Simulation summary

At the r2SCAN+U level, tungsten pentoxide (C2/c, #15) shows a ΔH_f of -2.1 eV per atom. In the lab, W2O5 (phase not stated) shows a formation enthalpy of -337.9 kcal/mol, or -2.093 eV/atom (298 K).
According to r2SCAN meta-GGA, Rb₂KScF₆ (P2₁/c, #14) has a ΔH_f of -3.6 eV per atom.
According to r2SCAN meta-GGA, ZnFe₂RuO₆ (R3, #146) has a ΔH_f of -1.5 eV per atom.
According to r2SCAN meta-GGA, Cs₂GdGaO₄ (I-4, #82) has a ΔH_f of -2.4 eV per atom.
At the DFT (PBE) level, Li2MgPd (Fm-3m) shows a ΔH_f of -0.3 eV per atom.
At the r2SCAN meta-GGA level, Si₃O₆N₂ (Fmm2, #42) shows a ΔH_f of -2.5 eV per atom.
According to r2SCAN meta-GGA, NdPd₂Pt (P4/mmm, #123) has a ΔH_f of -0.9 eV per atom.
At the DFT (PBE) level, ZnSnF6 (R-3) shows a ΔH_f of -2.4 eV per atom.
According to HSE06 hybrid DFT, β-Fe2O(PO4) (I41/amd) has a ΔH_f of -2.0 eV per atom.
According to r2SCAN meta-GGA, AuBe₅ (F-43m, #216) has a ΔH_f of -0.1 eV per atom.
According to r2SCAN+U, Rb₂Mn₃F₆ (R-3m, #166) has a ΔH_f of -2.1 eV per atom.
At the r2SCAN meta-GGA level, Cs2Ga2GeAs4 (Ima2) shows a ΔH_f of -0.5 eV per atom.
At the HSE06 hybrid DFT level, Eu2AlTaO6 (Fm-3m) shows a ΔH_f of -3.1 eV per atom.
At the r2SCAN meta-GGA level, BaSrPI (P21/m) shows a ΔH_f of -1.7 eV per atom.
At the r2SCAN+rVV10 level, CuMoI₄ (Pmc2₁, #26) shows a ΔH_f of -0.2 eV per atom.
At the r2SCAN meta-GGA level, ZnGaP₂N₅ (Cc, #9) shows a ΔH_f of -0.5 eV per atom.